{"compound": "InGaZnO₄ in a low-density amorphous state at 5.53 g/cm³", "system": "Zn atom (bonded to 5 O; 2.22 Å from the defect) at an O vacancy holding one H (charge +1; as H on metal; the missing O was bonded to 3 Ga and 1 Zn; nearest metals Ga at 2.1 Å, Zn at 2.2 Å, Ga at 2.4 Å, Ga at 2.5 Å and Ga at 3.1 Å)", "method": "HSE06 on r2SCAN geometries", "remark": "such values missed their lab check; a learned potential made the glass; the structure isn't a minimum in HSE06", "quadrupole coupling C_Q of ⁶⁷Zn [MHz]": 24.5}